Computed values

the study of a defect (r2SCAN, against HSE06's band edges) predicts that the point defect Ni(Sn) in O₄SnZr in Cmmm, no. 65 has a formation energy of the defect with the Fermi level at mid-gap, under growth conditions that favour it of 1.94 eV. r2SCAN+rVV10 gives CrSb7As24Te48 in Cm a modulus of rigidity of 14 GPa and a modulus of elasticity of 35 GPa.